DFT results

According to r2SCAN+rVV10, Nb-substituted BaTiO$_3$ perovskite (2 Nb replacing Ti, 1 Ba vacancy, 8-f.u. cell) (lowest arrangement found, stress-free, space group Cm) (remark: not checked against measurements) has an effective coordination number (ECoN) of Nb of 5.6, a largest Nb displacement magnitude u$_{max}$ from ideal positions of 0.14 angstrom, an avg. bond distance for Ti of 1.945 angstrom, a smallest nearest-neighbor distance around Ti of 1.824 angstrom, an effective coordination number (ECoN) of Ti of 5 and a largest Ti displacement magnitude u$_{max}$ from ideal positions of 0.28 angstrom. At the r2SCAN+rVV10 level, a full inhibitor layer of acetylacetone (enol) (bound by Hacac → C5H7O2* + H*) on amorphous WO$_3$ with 4.1 OH/nm² (model of the native oxide on W) (1.46 nm² cell, 0.7 molecules per nm²) (remark: one more molecule would fit; one patch of a glass that a learned potential made; this layer may not form) shows a fraction of surface area covered by the molecules' vdW spheres of 0.24, a D$_{max}$ of the openings in the layer of 8.3 angstrom and a mean height of the topmost atoms of the molecules above the surface of 3.1 angstrom. At the LAK on r2SCAN geometries level, an In atom (neighbours O at 2.06, 2.07, 2.11, 2.15 and 2.23 Å; nearest metal Ga at 3.08 Å; 3.52 Å from the defect) at an O vacancy (charge +1; the missing O was bonded to 4 Ga; nearest metals Ga at 1.9 Å, Ga at 2.2 Å, Ga at 2.3 Å, Ga at 2.4 Å and Ga at 3.5 Å) in amorphous indium gallium oxide with an atomic In:Ga ratio of 1:5 (remark: a learned potential made the glass; it may ionize in a larger cell; this form is never the stable one in HSE06) shows a s-channel spin population in the atom's projector augmented-wave sphere of 0.003 electrons, a p-projected spin density integrated over the atomic PAW sphere of 0.000 electrons and a d-projected spin population within the atomic PAW sphere of 0.000 electrons. According to B2GP-PLYP-D3(BJ)//ωB97X-D3(BJ), the gas-phase dissociative electron attachment e⁻ + InCl2(OPh) → InCl(OPh) + Cl⁻ (remark: not checked against measurements) has an E$_{th}$ (thermochemical, 0 K) of 0.08 eV. At the r2SCAN-D4//ωB97X-D3(BJ) level, the gas-phase dissociation GaMe2(OH) → GaMe(OH) + CH3 (remark: not checked against measurements) shows an energy required to break the bond at T = 0 K of 2.91 eV. According to r2SCAN+rVV10 with PBEsol's Born charges and ε∞, Mg-substituted SrHfO$_3$ perovskite (1 Mg replacing Hf, 1 O vacancy, 8-f.u. cell) (lowest arrangement found, stress-free, space group P1, pseudocubic axes a ≤ b ≤ c, single domain at 0 K and fixed strain) (remark: this method missed its lab check) has a lowest principal value of the static dielectric constant κ of 20.9, an intermediate principal value of the static permittivity tensor of 25.4 and a static dielectric constant ε$_s$ (largest principal component) of 28.5. At the rev-vdW-DF2 level, Co_3 cluster on Si(110):H with each top-layer Si atom bonded to one H (lowest form found, including any reaction with the surface) (remark: the same calculation in r2SCAN+rVV10 missed its lab check; it reacts with the surface, and a lower structure may well be missing) shows an E$_b$/n relative to isolated adatoms (positive = attractive) of 0.69 eV, an energy per metal atom referenced to the bulk phase of the metal of 1.28 eV and a cohesive energy per atom of the adsorbed cluster, including its bonding to the surface, vs. free atoms (positive = bound) of 3.89 eV. According to RPBE on rescaled PBEsol geometries, the (375) surface plane of TiN (titanium(III) nitride) (Fm$\bar{3}$m) (unreconstructed, vicinal to N-ended (111), second lowest-energy edge termination in PBEsol at midway chemical potentials, whose least coordinated atom is N with 2 neighbours, stoichiometric) (remark: not checked against measurements) has a WF of 6.12 eV. As measured, TiN (Fm-3m) has a work function of 4.7 eV. At the r2SCAN level, Lu3BC3 (Cmcm) (r2SCAN structure, axes a < b < c) shows a (ρ₀λ)_a, constant mean free path of 55.1 ×10⁻¹⁶ Ω m², a ρλ along the b axis at constant λ of 53.7 ×10⁻¹⁶ Ω m², a ρ₀λ product along c (constant mean free path approximation) of 53.9 ×10⁻¹⁶ Ω m² and a resistivity scaling figure of merit ρλ (constant-λ approximation, from orientation-averaged σ) of 54.2 ×10⁻¹⁶ Ω m². At the PBE0-D3(BJ)//ωB97X-D3(BJ) level, Br⁻ formation from gaseous CBrI$_3$ by electron-induced ion-pair dissociation, leaving CI$_3$⁺ (remark: not checked against measurements) shows an E$_{th}$ (thermochemical, 0 K) of 6.31 eV. According to r2SCAN+rVV10, w-GaN:La with La at 16.7% of cation sites ((0001) film at -3% biaxial strain, one quasi-random Ga40La8N48 cell) (remark: not checked against measurements) has a thickness coupling coefficient kt² of 0.6 %. According to r2SCAN with semicore states, a Ga atom (bonded to 5 O at 1.89 to 2.04 Å) in amorphous oxide with a metal composition of In:Ga:Zn = 1:4:1 (defect-free, quenched sample 2) (remark: such values missed their lab check; a learned potential made the glass) has a ⁷¹Ga quadrupole coupling C_Q (eQV_zz/h) of -11.0 MHz. At the r2SCAN level, the (10$\bar{1}$1) surface plane of SiC (carborundum) (P6$_3$mc) (4H polytype, 15.5 Å slab, relaxed in the 1×1 cell, cut between atomic planes 0.48 Å apart, with Si outermost on one side and C on the other, on the side cut with C outermost, for the Si atom 0.85 Å below the outermost atom) (remark: may depend on the slab's thickness) shows an outward relaxation relative to the bulk-terminated position of -0.09 angstrom, an in-plane shift Δr$_∥$ from the bulk lattice site of 0.28 angstrom, a QTAIM atomic charge of 2.63 e, a shortest silicon-carbon distance of 1.811 angstrom and a magnetic moment on the atom of 0.00 μ_B. According to ωB97M-V//ωB97X-D3(BJ), the gas-phase dissociative electron attachment e⁻ + HfCl3(NEt2) → HfCl2(NEt2) + Cl⁻ (remark: not checked against measurements) has an E$_{th}$ (thermochemical, 0 K) of 1.76 eV. At the HSE06 on r2SCAN+rVV10 geometries level, tetragonal (P42/nmc) ZrO2 with Sr on 3.12% of the cation sites and compensating vacancies on 1.56% of the O sites (clamped to the polar phase's (111) plane at 0% biaxial strain, in its own lowest orientation, one quasi-random Zr31SrO63 cell) (remark: not checked against measurements) shows a theoretical band gap E$_g$ (counting any defect levels) of 5.55 eV. At the HSE06 level, Fe on Ga's site next to a vacancy of Ga in wurtzite GaN (P63mc) (charge -3, spin 5/2, about C1 symmetry, nucleus: N with 3 Ga at 1.91 to 1.94 Å and 1 Fe at 2.03 Å, 2.03 Å from the atom with the most spin) shows a p-projected spin magnetization within the atom's PAW sphere of 0.076 electrons.